Computed values

Crystal; Case; Method; Remark; In 1s XPS binding energy shift (initial-state approximation) referenced to the mean of all In sites in the defect-free film [eV]; Initial-state In 1s core-level shift (CLS) from the same atom's binding energy in the pristine structure [eV]
InGaZnO4 in a low-density amorphous state at 5.24 g/cm³; "In atom (bonded to 5 O; to 6 O without the defect; 3.37 Å from the defect) at an O vacancy holding one H (charge -1; as H on metal; the missing O was bonded to 2 In and 1 Ga; nearest metals In at 1.6 Å, In at 2.0 Å, In at 2.9 Å, In at 3.5 Å and Ga at 3.5 Å)"; r²SCAN; "not checked against measurements; a learned potential made the glass; metals trap two of the electrons, and in HSE06 such forms are almost never as stable as charge +1; without the cell's charged background, about 0.2 eV higher per unit of positive charge; with the core hole its sign may differ"; -0.01; -0.04